Computed values

Q: What does DFT-PBEsol give for As on the N site (As<sub>N</sub>) in monoclinic Zr<sub>6</sub>N [C2/m] (substitution level 1/4)?
A: The density of states within about 0.4 eV of the Fermi level is 0.985 states/eV per atom.

Task: estimate the DFT-r2SCAN result for a neutral Fe-on-Sb antisite defect (Fe<sub>Sb</sub>) (next to 2 Co and 1 Fe) in monoclinic FeCoSb<sub>4</sub> [P2/m] (24-atom supercell).
Answer: density of states within about 0.4 eV of the Fermi level 0.448 states/eV per atom, spin polarisation near the Fermi level -22.12 %, net spin moment of the cell 8.649 μB and largest spin moment on one atom 3.184 μB

Q: What does vdW-DF3-opt1 give for Sc5MoN6 [C2/m]?
A: The density of states within about 0.4 eV of the Fermi level is 0.376 states/eV per atom.

Task: estimate the r2SCAN+D3(BJ) result for monoclinic HfTa<sub>2</sub>TiO<sub>8</sub> [Cm].
Answer: density of states within about 0.4 eV of the Fermi level 0.252 states/eV per atom

Q: What does PBEsol+SOC give for InAu3 [Fm-3m]?
A: The density of states within about 0.4 eV of the Fermi level is 0.303 states/eV per atom.

Task: estimate the DFT-PBEsol result for P on the C site (P<sub>C</sub>) (site 2 of 2) in Ta<sub>4</sub>AlC<sub>3</sub> MAX phase (x_P = 16.7%).
Answer: density of states within about 0.4 eV of the Fermi level 0.329 states/eV per atom

Task: estimate the DFT-HSE06 result for Ge on the Sb site (Ge<sub>Sb</sub>) in cubic CuSbF<sub>6</sub> [Fm-3m] (substitution level 1/4).
Answer: density of states within about 0.4 eV of the Fermi level 0.108 states/eV per atom, spin polarisation near the Fermi level -97.31 %, net spin moment of the cell 1 μB and largest spin moment on one atom 0.350 μB

Task: estimate the AM05 result for monoclinic MnAl<sub>5</sub> [P2<sub>1</sub>/m].
Answer: density of states within about 0.4 eV of the Fermi level 0.595 states/eV per atom

Q: What does r2SCAN+D3(BJ)-ATM give for triclinic Ta<sub>2</sub>W<sub>2</sub>S<sub>7</sub>Te [P1]?
A: The density of states within about 0.4 eV of the Fermi level is 0.428 states/eV per atom.

Task: estimate the DFT-HSE06 result for Cu on the Ni site (Cu<sub>Ni</sub>) in orthorhombic ZrNiSi<sub>2</sub> [Cmcm] (substitution level 1/8).
Answer: density of states within about 0.4 eV of the Fermi level 0.211 states/eV per atom

Q: What does rVV10 give for TaW3S2Se6 [P-6m2]?
A: The density of states within about 0.4 eV of the Fermi level is 0.185 states/eV per atom, the shear modulus (Hill average) is 30.90 GPa, the Young's modulus (Hill average) is 77.48 GPa, the elastic constant C11 is 175.5 GPa, the elastic constant C12 is 46.58 GPa and the elastic constant C13 is 12.76 GPa.

Q: What does DFT-HSE06 give for Cd on the Ag site (Cd<sub>Ag</sub>) (next to 8 Ag and 4 Cu) in trigonal Ag<sub>5</sub>Cu<sub>4</sub> [P31m] (x_Cd = 20%)?
A: The density of states within about 0.4 eV of the Fermi level is 0.235 states/eV per atom.

Q: What does DFT-PBEsol give for neutral interstitial Ar (Ar<sub>i</sub>) in trigonal AuAg [P-3m1] (36-atom supercell) (remark: doubtful)?
A: The density of states within about 0.4 eV of the Fermi level is 0.311 states/eV per atom.

Q: What does HISS give for tetragonal BaZn<sub>3</sub>Ga<sub>4</sub> [P4/mmm] (remark: doubtful)?
A: The density of states within about 0.4 eV of the Fermi level is 0.297 states/eV per atom.

Task: estimate the SG4 result for SrCuO2 [Cmcm].
Answer: density of states within about 0.4 eV of the Fermi level 0.180 states/eV per atom

Task: estimate the DFT-r2SCAN result for Mn on the Ti site (Mn<sub>Ti</sub>) in tetragonal TiZn [P4/mmm] (substitution level 1/16).
Answer: density of states within about 0.4 eV of the Fermi level 0.559 states/eV per atom, spin polarisation near the Fermi level 1.23 %, net spin moment of the cell 4.238 μB and largest spin moment on one atom 3.814 μB